DFT results

When LiAgCu₄Ga₂S₈ in Amm2, #38 is calculated with GGA-PBEsol, the volume is 18.5 Å³ per atom.
We ran PET-OMat-S (machine-learned potential) on Sr₂AsCl in R-3m, #166 and found that its shear modulus (Hill average) is 17.25 GPa, its Young's modulus (Hill average) is 42.64 GPa, its elastic constant C11 is 58.71 GPa, its elastic constant C12 is 18.63 GPa, its elastic constant C13 is 13.07 GPa and its elastic constant C33 is 40.47 GPa.
When the (100) Ti₂RuCoSi₂ surface in Pmn2₁, #31 (t_film = 5.7 Å) is calculated with BEEF-vdW, the work function is 4.66 eV.
When neutral antisite nitrogen on the phosphorus sublattice (N_P) (site 1 of 2) in In₂Al₂NP₃ in Pmm2, #25 (cell size N_atoms = 32) is calculated with r2SCAN meta-GGA, the mean outward shift of the defect site's first shell of neighbours is -0.309 Å and the largest shift of a host atom is 0.346 Å.
When Ni4Zn in I4/m is calculated with r2SCAN meta-GGA, the magnetic moment is 0.43 μB per atom.
When a thin film exposing the (001) face of WAl (slab thickness ca. 12 Å, Miller indices {100} in the underlying cubic lattice, Cu substitution at the outermost Al positions) is calculated with optB88-vdW, the work function is 4.91 eV.
When the (111) surface of Y2Ni6B in Fm-3m (4.5 Å film) is calculated with r2SCAN meta-GGA, the work function is 3.24 eV.
When Cu2ZnGa2S5 in Cm is calculated with r2SCAN meta-GGA, the lattice constant a is 19.49 Å, the lattice constant b is 3.746 Å, the lattice constant c is 5.354 Å, the density is 4.348 g/cm³, the mean distance to the nearest neighbour is 2.275 Å and the β of the conventional cell is 105.9 °.
We ran HSE06 hybrid DFT on the (100) CaMnSb₂ surface in P4/nmm, #129 (t_film = 10.7 Å) (remark: not the ground state; doubtful) and found that its work function is 4.20 eV.
When Rh₂ZnGe in Fm-3m, #225 is calculated with HSE06 hybrid DFT, the density of states within about 0.2 eV of the Fermi level is 0.274 states/eV per atom and the mean Fermi velocity is 6.158 10⁵ m/s.
When Ta₂WSi₂ in P4/mbm, #127 is calculated with HSE06 hybrid DFT (remark: doubtful: it includes the strain energy of another functional's geometry), the formation energy is -0.49 eV per atom.
We ran HISS on the (010) ordered In₀.₂Al₀.₈P₀.₄As₀.₆ surface in Cm, #8 (t_film = 8.0 Å) and found that its computed band gap is 2.24 eV.